DFT results

Task: estimate the DFT-r2SCAN result for CrSn2 in Fddd, no. 70.
Answer: unscreened intraband plasma energy 2.81 eV, ħω of the lowest plasmon 14.77 eV, −ε_1/ε_2 at 633 nm 0.17, solar-weighted absorptance of an optically thick sample 34 %, VLT (10 nm film) 15 % and average interband dielectric loss factor ε″ over the 800–2500 nm band 61